We ran r2SCAN on a neutral Ir self-interstitial (Ir_i) in monoclinic RhIr3Si4 (Pm) (32-atom simulation cell, with respect to the elemental phases) (remark: doubtful: a label or description may not fit the structure that was computed) and found that its formation enthalpy is 3.05 eV.
When monoclinic Pb2ZnCdCs4 (C2/m) is calculated with HISS, the computed widest band gap in the vicinity of the Fermi level is 0.802 eV and the computed HOMO-LUMO energy gap ΔEHL is 0.802 eV.